First-principles data

antipolar orthorhombic Pbca Hf0.5Zr0.5O2 with an ytterbium cation fraction of 12.5% and a compensating oxygen-vacancy concentration of 3.12% of O sites, stress-free, one quasi-random Hf14Zr14Yb4O62 cell; DFT-LDA (remark: not checked against measurements); shortest edge of the pseudocubic cell: 5.008 Å; middle edge of the pseudocubic cell: 5.066 Å; longest edge of the pseudocubic cell: 5.196 Å
MeSO3H adsorbed on amorphous SiO2 with 4.1 OH per nm², coverage 0.69 per nm², intact; r2SCAN+rVV10 (remark: distant slab atoms move, so it may depend on the cell's size; one small patch, and a learned potential made the glass; the surface is metastable, as it has a lower form); net Bader charge on the adsorbate: -0.02 e; vacuum level shift on adsorption: 0.32 eV
[Zr(OH)6]²⁻ in aqueous solution, octahedral, singlet; B3LYP-D4/C-PCM with no outer waters; highest harmonic wavenumber: 3831 cm-1
Mg-Ta codoped zincblende GaN with 25% and 12.5% of the cations replaced, respectively, stress-free, one quasi-random Ga30Mg12Ta6N48 cell; r2SCAN meta-GGA (remark: not checked against measurements); lattice constant a: 4.596 Å
Ar + I system (two neutral atoms in free space), lowest electronic state found, relative to the separate atoms; scalar-relativistic LDA (remark: not checked against measurements); interaction energy (3.25 Å apart): -0.113 eV; interaction energy (3.5 Å apart): -0.092 eV
the gas-phase ligand exchange AlH(CH3)2 + SiH2Cl2 → AlH(CH3)Cl + SiH2ClCH3; transition-state theory with Eckart tunneling on CCSD(T)//ωB97X-D3(BJ) (remark: not checked against measurements); log10 of the rate constant in cm³ molecule⁻¹ s⁻¹ (100 °C, high-pressure limit): -26.3; log10 of the rate constant in cm³ molecule⁻¹ s⁻¹ (200 °C, high-pressure limit): -23.9; log10 of the rate constant in cm³ molecule⁻¹ s⁻¹ (300 °C, high-pressure limit): -22.4; log10 of the rate constant in cm³ molecule⁻¹ s⁻¹ (400 °C, high-pressure limit): -21.2
polar orthorhombic (Pca21) Hf0.5Zr0.5O2 with Ca on 3.12% of the cation sites and compensating vacancies on 1.56% of the O sites, (111) film at -2% biaxial strain, one quasi-random Zr16Hf15CaO63 cell, uniform polarization reversal with oxygen crossing the cation planes, through Pbcm; r2SCAN meta-GGA (remark: not checked against measurements); switching barrier: 148.3 meV per formula unit; energy of the reversed state relative to the start, with the dopants left in place: 2.0 meV per formula unit; spontaneous polarization (half the charge switched along c): 65.7 μC/cm²
the reaction Ru(C2H5)Cp(CO)2* + O* → Ru(cyclo[CCHCHCHCH])(C2H5)(CO)2* + OH* on Ru(0001); harmonic transition-state theory on r2SCAN+rVV10//rev-vdW-DF2 (remark: the same calculation in rev-vdW-DF2 missed its lab check on barriers); log10 of the forward rate constant in s⁻¹ (200 °C, per site at unit coverages): 1.2; log10 of the forward rate constant in s⁻¹ (300 °C, per site at unit coverages): 3.2; log10 of the forward rate constant in s⁻¹ (400 °C, per site at unit coverages): 4.7
bare amorphous InGaZnO4, surface In atom (bonded to 5 O; 3.6 Å below the adsorbate-free surface's top heavy atom) beside reacted (3-dimethylaminopropyl)dimethylindium (split into C6H15InN (on O) and CH3 (on In)), coverage 0.86 per nm²; PBEsol ΔSCF on r2SCAN+rVV10 geometries (remark: its lab check passed, but had no case like this; one small patch, and a learned potential made the glass; other products may be lower); core-level In 3d5/2 binding-energy shift (relative to the substrate's own line): -0.02 eV
gas-phase reaction NH2CH2CH2NH2 → CH2CH2NH2 + NH2; PBE0-D3(BJ) (remark: not checked against measurements); reaction enthalpy at 298 K: 352.7 kJ/mol; reaction entropy at 298 K and 1 bar: 175 J/(mol K)
4H-SiC (No. 186), P–vacancy complex (P_C–Va_C), 4H polytype, charge 0, spin 1/2, on the hexagonal site of C and the quasi-cubic site of C, about Cs symmetry, nucleus: C with 4 Si at 1.86 to 1.90 Å, 1.9 Å from the atom with the most spin, mean of 2 alike; r2SCAN on HSE06 geometries (remark: this charge is never the stable one); net spin on the atom (in its Voronoi cell): 0.013 electrons
gaseous OsOF4⁻, doublet, anion of: tetrafluorooxoosmium; ωB97X-D3(BJ); Hirshfeld charge on the Os atom: 0.57 e; Hirshfeld charge on the O atom: -0.30 e; least positive Hirshfeld charge on one F atom: -0.37 e; most positive Hirshfeld charge on one F atom: -0.26 e; Hirshfeld spin population on the Os atom: 0.64; Hirshfeld spin population on the O atom: 0.27
L12 Al3Sc, Al-site Cu (Cu_Al); DFT (PBEsol) (remark: not checked against measurements); change in formation energy at a hydrostatic volume change of -1.5%: -35 meV; change in formation energy at a hydrostatic volume change of +1.5%: 34 meV; change in formation energy at -2% biaxial strain in the (001) plane in the most favourable orientation: -94 meV; change in formation energy at +2% biaxial strain in the (001) plane in the most favourable orientation: 41 meV; change in formation energy at -1% strain under uniaxial stress along [100] in the most favourable orientation: -28 meV; change in formation energy at +1% strain under uniaxial stress along [100] in the most favourable orientation: 8 meV
a parallel bilayer of MoSe2 in AbA BcB stacking, under a vertical pressure of 2 GPa, sites lettered from the bottom, anions in capitals; rev-vdW-DF2 (remark: not checked against measurements); electrostatic potential step (vacuum above minus below): -79.5 mV; interlayer shear mode of rigid layers: 23.6 cm-1; interlayer breathing mode of rigid layers: 40.1 cm-1; splitting of the top two valence bands at K: 89 meV; mean electrostatic potential at the upper layer's atoms minus the lower's: -75.3 mV
OSG (SiCOH) with one methyl group per Si atom (modeled as Si22C22O33H66), one triplet O2 molecule, at one cell's lowest site, centred 2.45 Å from the nearest atom of the undisturbed glass, closest contact O to H 2.72 Å; rev-vdW-DF2 on r2SCAN+rVV10 geometries (remark: not checked against measurements; the glass is a bond-switching model; the search can miss sites where the gas takes an electron or reacts); solution energy (from the free gas, negative if bound): -0.20 eV
gas-phase dissociative ionization e⁻ + Ru(PhEt)(cod) → Ru(PhEt)⁺ + cod + 2 e⁻, PhEt: ethylbenzene, cod: 1,5-cyclooctadiene; r2SCAN-D4//ωB97X-D3(BJ) (remark: not checked against measurements); thermochemical threshold energy at 0 K: 10.01 eV